Calculated properties

PBE0-D3(BJ)//ωB97X-D3(BJ) run on the gas-phase abstraction NbBr5 + CH3 → NbBr4 + CH3Br (remark: the same calculation in ωB97M-V missed its lab check on transition metals' reaction enthalpies) finished: reaction enthalpy ΔH_r (298 K) = -83.5 kJ/mol
DFT-r2SCAN run on a-InGaZnO₄ cooled at a rate of 270 × 10¹² K/s, Zn atom (bonded to 4 O; 2.91 Å from the defect) at an O vacancy holding one H (charge +1; as H on metal; the missing O was bonded to 1 Ga and 3 Zn; nearest metals Ga at 1.8 Å, Zn at 2.1 Å, Zn at 2.3 Å, Zn at 2.8 Å and Zn at 2.9 Å) (remark: such values missed their lab check; a learned potential made the glass) finished: electric quadrupole interaction constant C_Q(⁶⁷Zn) = -22.0 MHz, quadrupolar asymmetry parameter η_Q = 0.78
RPBE//rev-vdW-DF2 run on reaction Ir(MeCp)(cod)* + O* → Ir(cyclo[C(CH2)CHCHCHCH])(cod)* + OH* on Ir(111), cod: 1,5-cyclooctadiene (remark: this method puts whole depositions too far uphill) finished: reaction energy with each species adsorbed separately = -1.27 eV
harmonic transition-state theory on r²SCAN+rVV10//rev-vdW-DF2 run on the reaction CH3CH2CHC* → CH3CHCHC* + H* on Si-terminated C54-TiSi2(111) (remark: the same calculation in rev-vdW-DF2 missed its lab check on barriers) finished: log10 of the forward rate constant in s⁻¹ at 200 °C = 2.2, log10 of the forward rate constant in s⁻¹ at 300 °C = 4.0, log10 of the forward rate constant in s⁻¹ at 400 °C = 5.2, log10 of the reverse rate constant in s⁻¹ at 300 °C, per site at unit coverages = 5.7
transition-state theory on r²SCAN+rVV10 run on H-covered Si(110), reaction SiHCl(g) + H* → SiH2Cl* (insertion in a surface bond) at a surface Si atom, 1.25 nm² cell (remark: not checked against measurements) finished: decadic logarithm of the rate per available site in 1/s, from the gas phase over the barrier, at 1 Torr and 800 °C = 4.5, decadic logarithm of the rate per available site in 1/s, from the gas phase over the barrier, at 1 Torr and 1000 °C = 4.1, log10(k/s⁻¹) from the adsorbed state at 400 °C = 11.8, log10(k/s⁻¹) from the adsorbed state at 600 °C = 11.9, log10(k/s⁻¹) from the adsorbed state at 800 °C = 12.0, log10(k/s⁻¹) from the adsorbed state at 1000 °C = 12.1
optB88-vdW on rev-vdW-DF2 geometries run on bare (111)-oriented copper surface, ordered monolayer of the alcohol C12H26O (R-OH → RO* + ½ H2, R = dodecyl), 5.21 molecules per nm², 2 per cell (remark: this kind of calculation missed its lab check; such changes were mostly too negative; noisy by about 0.05 eV) finished: work function change upon coating = -1.50 eV
r²SCAN-D4//ωB97X-D3(BJ) run on loss of Cl⁻ from C₂H₅Cl on gas-phase electron attachment to leave neutral C₂H₅, parent molecule: chloroethane (remark: not checked against measurements) finished: thermodynamic threshold energy at 0 K = -0.16 eV
vdW-DF2 run on octafluorocyclobutane adsorbed on bare TiN(100), coverage 0.86 per nm², reacted: split into C4F6 (on Ti) and 2 × F (on Ti), 2 C-F bonds opened (remark: the same calculation in r2SCAN+rVV10 missed its lab check; other products may be lower) finished: reactive chemisorption energy, gas-phase reference (negative = exothermic) = -4.83 eV